DFT results

With PBE0-D3(BJ), we obtain for the gas-phase reaction Ti(NMe2)3(iPr-amd) → Ti(NMe2)3 + iPr-amd (iPr-amd: N,N'-diisopropylacetamidinato) a shortest Ti-N separation between the reactant's central atom and its leaving ligand of 2.075 angstrom, a d_max(Ti-N) to the leaving ligand in the reactant of 2.236 angstrom, a total Wiberg-Mayer bond index to the leaving ligand of 0.87, an atoms-in-molecules (AIM) charge on the leaving ligand in the reactant of -0.63 e and a vertical electronic dissociation energy (unrelaxed fragments) of 468 kJ/mol.